Calculated properties

Crystal & Symmetry & Case & Method & Remark & Strain normal to the (100) plane [%] \\
\hline
PdPtBi2O8 & P2/m & -1% biaxial strain in the (100) plane & PBEsol & doubtful: the cells may differ in a second way, such as a distortion that only some of them made, so their differences needn't come from the stated change & 1.947 \\